DFT results

Crystal	Symmetry	Functional	Result
CaSc₅Zn₆	Immm, no. 71	r²SCAN	mean Bader effective charge Q_B of Ca 1.27 e; mean Bader effective charge Q_B of Sc 1.44 e; mean Bader effective charge Q_B of Zn -1.41 e
RbNp₂SbS₈	Cm, no. 8	r²SCAN+rVV10	mean Bader effective charge Q_B of Rb 0.82 e; mean Bader effective charge Q_B of Np 2.02 e; mean Bader effective charge Q_B of Sb 1.26 e; mean Bader effective charge Q_B of S -0.76 e
Sr₅PbO₆	C2/m, no. 12	r²SCAN	mean Bader effective charge Q_B of Sr 1.54 e; mean Bader effective charge Q_B of Pb 1.13 e; mean Bader effective charge Q_B of O -1.47 e
AgTe₂S	Cm, no. 8	r²SCAN+rVV10	mean Bader effective charge Q_B of Ag 0.29 e; mean Bader effective charge Q_B of Te 0.17 e; mean Bader effective charge Q_B of S -0.64 e
Y₂NpPuO₈	P-1, no. 2	r²SCAN+U	mean Bader effective charge Q_B of Y 2.27 e; mean Bader effective charge Q_B of Np 2.74 e; mean Bader effective charge Q_B of Pu 2.63 e; mean Bader effective charge Q_B of O -1.24 e
AgAlGeSe₄	I-4, no. 82	r²SCAN+rVV10	mean Bader effective charge Q_B of Ag 0.33 e; mean Bader effective charge Q_B of Al 2.21 e; mean Bader effective charge Q_B of Ge 1.04 e; mean Bader effective charge Q_B of Se -0.89 e
Zr₅CuIn₃	P-62m, no. 189	r²SCAN	mean Bader effective charge Q_B of Zr 1.12 e; mean Bader effective charge Q_B of Cu -1.16 e; mean Bader effective charge Q_B of In -1.49 e
SrMgAu₂Al	I-4m2, no. 119	r²SCAN	mean Bader effective charge Q_B of Sr 1.43 e; mean Bader effective charge Q_B of Mg 1.53 e; mean Bader effective charge Q_B of Au -2.13 e; mean Bader effective charge Q_B of Al 1.30 e
Ba2Zn5In	Cmcm	r²SCAN	mean Bader effective charge Q_B of Ba 1.19 e; mean Bader effective charge Q_B of Zn -0.34 e; mean Bader effective charge Q_B of In -0.68 e
Ag₅ZnSb	P4/mmm, no. 123	r²SCAN	mean Bader effective charge Q_B of Ag -0.07 e; mean Bader effective charge Q_B of Zn 0.32 e; mean Bader effective charge Q_B of Sb 0.05 e
LaSc₂Ag	P4mm, no. 99	r²SCAN	mean Bader effective charge Q_B of La 0.57 e; mean Bader effective charge Q_B of Ag -1.54 e
PdCd₂In	P6₃/mmc, no. 194	r²SCAN	mean Bader effective charge Q_B of Pd -0.77 e; mean Bader effective charge Q_B of Cd 0.20 e; mean Bader effective charge Q_B of In 0.38 e
Y2Pd5Cu	Pbam	r²SCAN	mean Bader effective charge Q_B of Y 1.71 e; mean Bader effective charge Q_B of Pd -0.66 e; mean Bader effective charge Q_B of Cu -0.14 e
SrVGe₃	P6₃/mmc, no. 194	r²SCAN	mean Bader effective charge Q_B of Sr 1.34 e; mean Bader effective charge Q_B of V 0.89 e; mean Bader effective charge Q_B of Ge -0.74 e
Sr₂Pd₄Al₃	Cmce, no. 64	r²SCAN	mean Bader effective charge Q_B of Sr 1.33 e; mean Bader effective charge Q_B of Pd -1.61 e; mean Bader effective charge Q_B of Al 1.26 e
TmIn₃	Pm-3m, no. 221	r²SCAN	mean Bader effective charge Q_B of Tm 1.38 e; mean Bader effective charge Q_B of In -0.46 e
C₆H₉AsO₆	R3c, no. 161	r²SCAN+rVV10	mean Bader effective charge Q_B of C 0.77 e; mean Bader effective charge Q_B of H 0.10 e; mean Bader effective charge Q_B of As 1.81 e; mean Bader effective charge Q_B of O -1.21 e
Ca₂AlSi	Amm2, no. 38	r²SCAN	mean Bader effective charge Q_B of Ca 1.35 e; mean Bader effective charge Q_B of Al -0.26 e; mean Bader effective charge Q_B of Si -2.44 e
PdPtCuAu	P4mm, no. 99	r²SCAN	mean Bader effective charge Q_B of Pd 0.08 e; mean Bader effective charge Q_B of Pt -0.29 e; mean Bader effective charge Q_B of Cu 0.40 e; mean Bader effective charge Q_B of Au -0.19 e
Cs3BiO3	P213	r²SCAN+rVV10	mean Bader effective charge Q_B of Cs 0.81 e; mean Bader effective charge Q_B of Bi 1.46 e; mean Bader effective charge Q_B of O -1.29 e
Pd₄Sn	Fdd2, no. 43	r²SCAN	mean Bader effective charge Q_B of Pd -0.22 e; mean Bader effective charge Q_B of Sn 0.86 e
MnCo3B4	Pm	r²SCAN	mean Bader effective charge Q_B of Mn 0.78 e; mean Bader effective charge Q_B of Co 0.24 e; mean Bader effective charge Q_B of B -0.38 e
Na₂CoAuH₆	P-3m1, no. 164	r²SCAN	mean Bader effective charge Q_B of Na 0.86 e; mean Bader effective charge Q_B of Co 0.33 e; mean Bader effective charge Q_B of Au -0.12 e; mean Bader effective charge Q_B of H -0.32 e
Y3Zn2Al	P4/mmm	r²SCAN	mean Bader effective charge Q_B of Y 1.44 e; mean Bader effective charge Q_B of Zn -1.43 e; mean Bader effective charge Q_B of Al -1.46 e
Mg₆Zn₂Ga	Immm, no. 71	r²SCAN	mean Bader effective charge Q_B of Mg 1.35 e; mean Bader effective charge Q_B of Zn -2.54 e; mean Bader effective charge Q_B of Ga -2.99 e
Y₂ScGe₂	P4/mbm, no. 127	r²SCAN	mean Bader effective charge Q_B of Y 1.50 e; mean Bader effective charge Q_B of Sc 0.85 e; mean Bader effective charge Q_B of Ge -1.92 e
TmNi₄Cd	F-43m, no. 216	r²SCAN	mean Bader effective charge Q_B of Tm 1.55 e; mean Bader effective charge Q_B of Ni -0.41 e; mean Bader effective charge Q_B of Cd 0.09 e
Pt₃Ga	I4/mcm, no. 140	r²SCAN	mean Bader effective charge Q_B of Pt -0.33 e; mean Bader effective charge Q_B of Ga 1.00 e
Mg₅Pt₂Bi₂	Cmce, no. 64	r²SCAN	mean Bader effective charge Q_B of Mg 1.57 e; mean Bader effective charge Q_B of Pt -2.50 e; mean Bader effective charge Q_B of Bi -1.42 e
La3Pt2Zn2Ge4	Immm	r²SCAN	mean Bader effective charge Q_B of La 1.62 e; mean Bader effective charge Q_B of Pt -1.33 e; mean Bader effective charge Q_B of Zn 0.07 e; mean Bader effective charge Q_B of Ge -0.58 e
Sr₃Rh₄Ge₄	I-43m, no. 217	r²SCAN	mean Bader effective charge Q_B of Sr 1.37 e; mean Bader effective charge Q_B of Rh -0.79 e; mean Bader effective charge Q_B of Ge -0.24 e
CoNpF₆	R-3m, no. 166	r²SCAN+U	mean Bader effective charge Q_B of Co 1.61 e; mean Bader effective charge Q_B of Np 2.84 e; mean Bader effective charge Q_B of F -0.74 e